Simulation summary

Mg on Hf's site next to S on O's site in monoclinic HfO2 in P21/c (charge +1, spin 1/2, on the O site with 3 Hf at a mean 2.08 Å, about C1 symmetry, nucleus: O with 3 Hf at 2.10 to 2.18 Å and 1 Mg at 2.13 Å, 2.92 Å from the atom with the most spin) was studied in HSE (remark: this charge is never the stable one; the sign means little, as η is near 1), where its e²qQ/h for ¹⁷O equals 1.23 MHz and its EFG asymmetry (Vxx − Vyy)/Vzz equals 0.95.

Within r²SCAN on HSE06 geometries, Mg on Ga's site next to Sn on Ga's site in beta-Ga2O3 in C2/m (charge +1, spin 1/2, on the Ga site with 6 O at a mean 2.00 Å and the Ga site with 6 O at a mean 2.00 Å, about C1 symmetry, nucleus: O with 3 Ga at 1.85 to 1.93 Å, 2.76 Å from the atom with the most spin) is found to have an e²qQ/h for ¹⁷O of 6.18 MHz and a N↑ − N↓ in the atom's Voronoi cell of 0.047 electrons.

Within r²SCAN on HSE06 geometries, Rh_Al in alpha-Al2O3 (charge -2, spin 1, about C3 symmetry, nucleus: O with 4 Al at 1.84 to 2.00 Å, 4.83 Å from the atom with the most spin, mean of 3 alike) is found to have an e²qQ/h for ¹⁷O of 2.93 MHz and a N↑ − N↓ in the atom's Voronoi cell of 0.003 electrons.